Calculated properties

[HSE06 on r²SCAN+rVV10 geometries] rutile TiO2, (001) film clamped to the lattice of IrO2, space group P42/mnm (remark: not checked against measurements): calculated energy band gap = 3.47 eV